Simulation summary

- ScPd$_5$Sn (space group P4/mmm), (0 0 1) surface plane: r2SCAN electron work function 4.68 eV
- δ-Ni$_2$Al$_3$ (space group P$\bar{3}$m1), (0001) surface plane, spin polarization neglected: r2SCAN electron work function 4.39 eV
- LuPdGa$_2$ (space group Cmcm): r²SCAN+rVV10 volume per atom 17.4 Å^3/atom
- L21 Co$_2$NbAl, (2 1 1) surface plane: r2SCAN surface formation energy 2.95 J m⁻²
- ZrOTe (space group P4/nmm): r²SCAN+D4 density ρ 6.44 g/cm3, energy relative to the most stable decomposition products 30 meV per atom
- Ag$_2$HgGeSe$_3$S (space group Cm): r²SCAN+rVV10 enthalpy of formation -0.23 eV atom⁻¹
- CoPdGe$_2$ (space group Pmc2$_1$), (0 1 1) surface plane: r2SCAN surface formation energy 1.53 J m⁻²
- Zr$_4$AlC$_2$ (space group Cmcm), point defect S$_{\mathrm{i}}$: r2SCAN single-atom sulfur binding energy in the host 0.25 eV, partial atomic volume of a single added S atom 13.6 Å^3, difference in total cell magnetic moment (with minus without one interstitial S atom) 0.00 Bohr magnetons
- Hf3HgN (space group Cmcm): r2SCAN density ρ 14.32 g/cm3, energy relative to the most stable decomposition products -39 meV per atom, cohesive energy 5.80 eV atom⁻¹, N(E$_F$) 0.50 per eV per atom
- BaZrN$_2$ (space group P4/nmm): DD-RSH-CAM with spin-orbit coupling calculated E$_g$^dir − E$_g$ (DD-RSH-CAM) 0.00 eV
- LiAg7Ta4Nb4O24 (space group I4mm): HSE06 enthalpy of formation -2.08 eV atom⁻¹
- Sm$_8$Pd$_7$TlSb$_{16}$ (space group I$\bar{4}$m2): r2SCAN bulk modulus B$_0$ 74 GPa
- CuMg$_2$GaSe$_4$ (space group I$\bar{4}$2m): DD-RSH-CAM with spin-orbit coupling calculated band gap 2.99 eV
- wurtzite boron monophosphide, (10$\bar{1}$0) surface plane: r2SCAN surface formation energy 1.59 J m⁻²
- CaY2BeO5 (space group Pna21): DD-r²SCANH with spin-orbit coupling offset of the lowest direct gap above the band gap computed with DD-r²SCANH 0.00 eV
- BaHf(BO$_3$)$_2$ (space group R$\bar{3}$c): PBEsol net magnetic moment μ 0.00 μB/atom